Task: estimate the r2SCAN+rVV10 result for amorphous AlBaOxNy (Al:Ba = 87:13, O:N = 62:38) (remark: a learned potential made the glass).
Answer: density 3.600 g cm⁻³, Young modulus 142 GPa, mean cation coordination number 4.65, average bond length 2.067 Å and per-atom formation energy -2.45 eV atom⁻¹

Task: estimate the r2SCAN+rVV10 result for amorphous Si0.41B0.24Al0.18La0.17O1.705 (remark: a learned potential made the glass).
Answer: density 3.169 g cm⁻³, Young modulus 59.4 GPa, mean cation coordination number 4.31, average bond length 1.866 Å and per-atom formation energy -3.06 eV atom⁻¹